{"formula": "MoHfN2", "sg": "P-6m2", "xc": "MACE-MPA-0 (machine-learned potential)", "C44 [GPa]": 102.2, "Hill-averaged Poisson ratio": 0.305, "polycrystalline P-wave velocity [km/s]": 6.270, "transverse sound velocity v_t of the polycrystalline aggregate [km/s]": 3.320, "θ_D^el [K]": 496.2}
{"formula": "ordered Hg0.25Zn0.75S", "sg": "P-4m2", "case": "Cu atom occupying a Hg lattice site (CuHg), 1 in every 4, with +1.2% equibiaxial strain parallel to (001) in the ordered crystal's frame", "xc": "DFT (r2SCAN)", "theoretical width of the largest electronic gap close to E_F [eV]": 1.509, "theoretical energy separation between the highest filled and lowest empty states [eV]": 0.000}